First-principles data

ordered CaCd0.75Hg0.25Ge (I-42m, tetragonal); LAK (remark: doubtful: it includes the strain energy of another functional's geometry); ΔHf -0.33 eV atom⁻¹
W2TaZrC4 (P21/m, monoclinic); r2SCAN+D3(BJ)+SOC (remark: doubtful: it includes the strain energy of another functional's geometry); ΔHf -0.39 eV atom⁻¹
Sr3Mg2Al4 (C2/m); HSE (remark: doubtful: it includes the strain energy of another functional's geometry); ΔHf -0.15 eV atom⁻¹
TaSrNO2 (Ima2, orthorhombic); HSE; ΔHf -2.53 eV atom⁻¹
Ga2Au2MgSr (P-3m1, trigonal); r2SCAN+SOC (remark: doubtful: it includes the strain energy of another functional's geometry); ΔHf -0.66 eV atom⁻¹
NbTa2Ti3Ge4 (Amm2, orthorhombic); r²SCAN; ΔHf -0.62 eV atom⁻¹
wurtzite-stannite SnHgAg2S4; MS-PBEl (remark: doubtful: it includes the strain energy of another functional's geometry); ΔHf -0.16 eV atom⁻¹
Pd2LaSb2 (P4/nmm, tetragonal); GGA-PBEsol; ΔHf -0.91 eV atom⁻¹
PdAsO4 (I41md, tetragonal); r2SCAN+D3(BJ)-ATM; ΔHf -0.85 eV atom⁻¹
Ga6NP3As2 (Pm, monoclinic); GGA-PBEsol; ΔHf -0.30 eV atom⁻¹
HfGeO4 (I41/amd); r²SCAN; ΔHf -2.88 eV atom⁻¹
La4Co2PdAuC2 (I4/mmm); DFT-LDA (remark: doubtful: it includes the strain energy of another functional's geometry); ΔHf -0.39 eV atom⁻¹
InCdPS (R3m, rhombohedral); AM05; ΔHf -0.39 eV atom⁻¹
ordered In0.4Al0.6P0.8Sb0.2 (Cm, monoclinic); r2SCAN+SOC (remark: doubtful: it includes the strain energy of another functional's geometry); ΔHf -0.50 eV atom⁻¹
ordered Sr2Si0.5Ge0.5O4 (Cmmm, orthorhombic); AM05; ΔHf -2.83 eV atom⁻¹
Zn3Se2Te (P63mc, hexagonal); GGA-PBEsol; ΔHf -0.55 eV atom⁻¹
AlGaTe3 (Cc, monoclinic); GGA-PBEsol; ΔHf -0.33 eV atom⁻¹
RhIn3Na4Se8 (R-3m, rhombohedral); TPSS (remark: doubtful: it includes the strain energy of another functional's geometry); ΔHf -0.81 eV atom⁻¹
Lu2CaO4 (Cmcm, orthorhombic); GGA-PBEsol; ΔHf -3.43 eV atom⁻¹
SrCuZn3 (Cmcm); r²SCAN; ΔHf -0.18 eV atom⁻¹
ordered Mg0.25Hg0.25Zn0.5Te0.25Se0.75 (Cm, monoclinic); HSE; ΔHf -0.78 eV atom⁻¹
Au4LaBa (P6/mmm, hexagonal); MACE-MPA-0 (machine-learned potential); ΔHf -0.79 eV atom⁻¹
α-TeO2; TM (remark: doubtful: it includes the strain energy of another functional's geometry); ΔHf -1.15 eV atom⁻¹; vs measured: formation enthalpy -77.69 kcal/mol (298 K)
Ni3CuAl2 (P4/mmm); r²SCAN; ΔHf -0.46 eV atom⁻¹